DFT results

[HSE06 on r²SCAN geometries] amorphous In-Zn oxide (In:Zn = 1:5), Zn atom (bonded to 4 O; 2.76 Å from the defect) at an O vacancy with one H 3.5 Å away (charge -1; as H on metal; the missing O was bonded to 1 In and 3 Zn; the metals nearest to the vacant site are In at 1.6 Å, Zn at 1.9 Å, Zn at 2.6 Å, Zn at 2.6 Å and Zn at 3.0 Å) (remark: such values missed their lab check; a learned potential made the glass; metals trap two of the electrons, and in HSE06 such forms are almost never as stable as charge +1; includes a lasting rearrangement of the glass): ⁶⁷Zn quadrupolar coupling constant C_Q = 33.7 MHz
[LAK on r²SCAN geometries] a-GaZnO (Ga:Zn = 1:5), Zn atom (bonded to 4 O; 2.52 Å from the defect) at an O vacancy holding one H (charge +1; as H on metal; the missing O was bonded to 1 Ga and 3 Zn; nearest metals Ga at 1.8 Å, Zn at 2.0 Å, Zn at 2.5 Å, Zn at 2.7 Å and Ga at 3.2 Å) (remark: such values missed their lab check; a learned potential made the glass): ⁶⁷Zn quadrupolar coupling constant C_Q = 29.5 MHz
[r2SCAN meta-GGA] amorphous mixed oxide of indium, gallium and zinc in the atomic proportions 2:3:1, Zn atom (bonded to 3 O and 1 H; to 4 O without the defect; 1.77 Å from the defect) at interstitial H (charge -1; as H on metal; nearest metals Ga at 1.7 Å, Zn at 1.8 Å, Ga at 2.7 Å, Ga at 3.1 Å and In at 3.2 Å) (remark: such values missed their lab check; a learned potential made the glass; usually not the lowest form at this charge): ⁶⁷Zn quadrupolar coupling constant C_Q = 16.2 MHz, quadrupole asymmetry parameter η = 0.21
[r2SCAN meta-GGA] amorphous mixed oxide of indium, gallium and zinc in the atomic proportions 1:3:6, Zn atom (bonded to 4 O; 3.70 Å from the defect) at interstitial H (charge +1; as a hydroxyl; nearest metals Zn at 2.5 Å, Zn at 2.5 Å, Zn at 2.6 Å, Ga at 3.1 Å and In at 3.6 Å) (remark: such values missed their lab check; a learned potential made the glass; includes a lasting rearrangement of the glass): ⁶⁷Zn quadrupolar coupling constant C_Q = 28.8 MHz, quadrupole asymmetry parameter η = 0.26
[LAK on r²SCAN geometries] a-GaZnO (Ga:Zn = 1:2), Zn atom (bonded to 4 O; 3.18 Å from the defect) at interstitial H (charge +1; as a hydroxyl; nearest metals Zn at 2.3 Å, Zn at 2.5 Å, Ga at 2.6 Å, Zn at 2.8 Å and Ga at 2.9 Å) (remark: such values missed their lab check; a learned potential made the glass; includes a lasting rearrangement of the glass): ⁶⁷Zn quadrupolar coupling constant C_Q = 23.8 MHz
[r2SCAN meta-GGA] a-GaZnO (Ga:Zn = 1:1), Zn atom (bonded to 4 O; 3.64 Å from the defect) at an O vacancy (charge 0; the missing O was bonded to 2 Ga and 1 Zn; nearest metals Ga at 1.2 Å, Ga at 1.7 Å, Zn at 2.7 Å, Ga at 3.1 Å and Zn at 3.3 Å) (remark: such values missed their lab check; a learned potential made the glass): ⁶⁷Zn quadrupolar coupling constant C_Q = 24.2 MHz, quadrupole asymmetry parameter η = 0.68
[HSE06 on r²SCAN geometries] a-InZnO (In:Zn = 1:2), Zn atom (bonded to 4 O; 3.27 Å from the defect) at an O vacancy holding one H (charge +1; as H on metal; the missing O was bonded to 2 In and 2 Zn; nearest metals Zn at 1.9 Å, In at 2.1 Å, In at 2.2 Å, Zn at 2.7 Å and Zn at 3.4 Å) (remark: such values missed their lab check; a learned potential made the glass; includes a lasting rearrangement of the glass): ⁶⁷Zn quadrupolar coupling constant C_Q = 13.3 MHz
[LAK on r²SCAN geometries] amorphous mixed oxide of indium, gallium and zinc in the atomic proportions 1:1:2, Zn atom (bonded to 4 O; to 5 O without the defect; 2.61 Å from the defect) at interstitial H (charge -1; as a hydroxyl; nearest metals Zn at 2.5 Å, Zn at 2.6 Å, Zn at 2.6 Å, Zn at 2.6 Å and In at 2.7 Å) (remark: such values missed their lab check; a learned potential made the glass; it may ionize in a larger cell; metals trap two of the electrons, and in HSE06 such forms are almost never as stable as charge +1; includes a lasting rearrangement of the glass; the sign means little, as η is near 1): ⁶⁷Zn quadrupolar coupling constant C_Q = 22.9 MHz